Formula, Symmetry, System, Functional, Density [g/cm³], Cohesive energy [eV/atom], States at Fermi level [per eV per atom]
Zr₂Ta₇S, P4/nmm, treated as non-magnetic, PBE, 13.04, 7.51, 1.20